1. GePt₂Si (Pmn2₁), (100) slab, slab thickness = 7.3 Å: LDA D(E) averaged from about 0.2 eV below to about 0.2 eV above EF 0.430 states/eV per atom
2. inverse Heusler Mn₂RuSi: r2SCAN (remark: doubtful) D(E) averaged from about 0.2 eV below to about 0.2 eV above EF 0.331 states/eV per atom, mean carrier speed at the Fermi energy 2.461 10⁵ m/s, spin polarization P close to the Fermi level 99.19 %, largest local magnetic moment (spin contribution) 3.157 Bohr magnetons
3. AlCuNi (Imm2), (110) slab, slab thickness = 10.5 Å: LDA D(E) averaged from about 0.2 eV below to about 0.2 eV above EF 0.486 states/eV per atom
4. C49 Si₂Ti (Cmcm): SCAN D(E) averaged from about 0.2 eV below to about 0.2 eV above EF 0.249 states/eV per atom
5. rock-salt NbC (Fm-3m), (001) surface, 11.2 Å film: PW91 D(E) averaged from about 0.2 eV below to about 0.2 eV above EF 0.375 states/eV per atom
6. Cu3Au-type TiZn₃, (111) slab, slab thickness = 11.1 Å: optB86b-vdW D(E) averaged from about 0.2 eV below to about 0.2 eV above EF 0.837 states/eV per atom
7. Pd (Fm-3m): PBEsol D(E) averaged from about 0.2 eV below to about 0.2 eV above EF 2.127 states/eV per atom, mean carrier speed at the Fermi energy 2.997 10⁵ m/s
8. Al2CS (R3m), (11-20) surface, 5.1 Å film: PBE D(E) averaged from about 0.2 eV below to about 0.2 eV above EF 0.237 states/eV per atom
9. L12 Ag3Au (Pm-3m), (111) surface, 9.4 Å film: PBEsol (remark: doubtful) D(E) averaged from about 0.2 eV below to about 0.2 eV above EF 0.197 states/eV per atom
10. Li3Al2 (R-3m), (0001) surface, 9.4 Å film: r2SCAN D(E) averaged from about 0.2 eV below to about 0.2 eV above EF 0.406 states/eV per atom
11. Ta4NbC5 (C2/m), (100) surface, 4.6 Å film: vdW-DF-C09 D(E) averaged from about 0.2 eV below to about 0.2 eV above EF 0.453 states/eV per atom
12. Bi₂In₂Ni₃ (C2/m): PBE D(E) averaged from about 0.2 eV below to about 0.2 eV above EF 0.500 states/eV per atom
13. rock-salt InN (Fm-3m): LDA (remark: doubtful) D(E) averaged from about 0.2 eV below to about 0.2 eV above EF 0.040 states/eV per atom
14. TiSSe (P63mc), sheet, 1 layer: LDA D(E) averaged from about 0.2 eV below to about 0.2 eV above EF 0.278 states/eV per atom
15. Ni₄W (I4/m): PBEsol D(E) averaged from about 0.2 eV below to about 0.2 eV above EF 0.946 states/eV per atom
16. GeSiW (I4mm), (100) slab, slab thickness = 8.1 Å: LDA D(E) averaged from about 0.2 eV below to about 0.2 eV above EF 0.553 states/eV per atom
17. GaSeTeTl (P3̄m1): r²SCAN+rVV10 D(E) averaged from about 0.2 eV below to about 0.2 eV above EF 0.098 states/eV per atom
18. rock-salt MnO: vdW-DF-C09 (remark: not the ground state) D(E) averaged from about 0.2 eV below to about 0.2 eV above EF 0.533 states/eV per atom, mean carrier speed at the Fermi energy 4.421 10⁵ m/s, spin polarization P close to the Fermi level 27.79 %, largest local magnetic moment (spin contribution) 4.174 Bohr magnetons; vs measured: ordered moment 4.79 μB (for Mn)
19. fcc Fe, (110) slab, slab thickness = 7.4 Å: PBE D(E) averaged from about 0.2 eV below to about 0.2 eV above EF 1.396 states/eV per atom, spin polarization P close to the Fermi level -1.88 %, largest local magnetic moment (spin contribution) 2.830 Bohr magnetons
20. WMoC (P3m1), (11-20) surface, 4.6 Å film: WC D(E) averaged from about 0.2 eV below to about 0.2 eV above EF 0.872 states/eV per atom
21. B27 SiTi, (010) slab, slab thickness = 5.5 Å: PBEsol D(E) averaged from about 0.2 eV below to about 0.2 eV above EF 0.622 states/eV per atom
22. MoNbSi₈W₂ (Cmmm), (010) slab, slab thickness = 11.9 Å: PBEsol D(E) averaged from about 0.2 eV below to about 0.2 eV above EF 0.452 states/eV per atom
23. dhcp Ag: rSCAN D(E) averaged from about 0.2 eV below to about 0.2 eV above EF 0.260 states/eV per atom, mean carrier speed at the Fermi energy 14.25 10⁵ m/s
24. Ge₂Ta, (0001) thin film, roughly 9 Å in thickness, outermost Ge sites occupied by Al: PBEsol (remark: doubtful) D(E) averaged from about 0.2 eV below to about 0.2 eV above EF 0.630 states/eV per atom
25. Ge₂HfPt (Pmn2₁), (100) slab, slab thickness = 5.8 Å: r2SCAN (remark: doubtful) D(E) averaged from about 0.2 eV below to about 0.2 eV above EF 0.283 states/eV per atom
26. NiSi₂Ti (Pmmn): PBEsol D(E) averaged from about 0.2 eV below to about 0.2 eV above EF 0.334 states/eV per atom, Hill-averaged shear modulus GH 60.24 GPa, Young's modulus (Voigt–Reuss–Hill average) 159.3 GPa
27. ReS₄W (C2/m), 2D form, 2L: rev-vdW-DF2 D(E) averaged from about 0.2 eV below to about 0.2 eV above EF 0.456 states/eV per atom
28. Ru2PtNi (Pmmm), (110) surface, 4.3 Å film: optB86b-vdW D(E) averaged from about 0.2 eV below to about 0.2 eV above EF 1.619 states/eV per atom
29. Mn₂Sb (P4/nmm), (100) slab, slab thickness = 9.7 Å: PBEsol (remark: not the ground state) D(E) averaged from about 0.2 eV below to about 0.2 eV above EF 1.163 states/eV per atom, spin polarization P close to the Fermi level 8.60 %, largest local magnetic moment (spin contribution) 3.582 Bohr magnetons
30. Au₂Sc (I4/mmm), (001) slab, slab thickness = 17.6 Å: PBE D(E) averaged from about 0.2 eV below to about 0.2 eV above EF 0.573 states/eV per atom
31. TaC (P63mc), (11-20) surface, 5.1 Å film: PBE (remark: doubtful: the average over energy may be far from the value at the Fermi level itself, and can even change the other way) D(E) averaged from about 0.2 eV below to about 0.2 eV above EF 0.385 states/eV per atom
32. Al₂CuMg (Cmcm), (001) slab, slab thickness = 14.2 Å: PBEsol D(E) averaged from about 0.2 eV below to about 0.2 eV above EF 0.381 states/eV per atom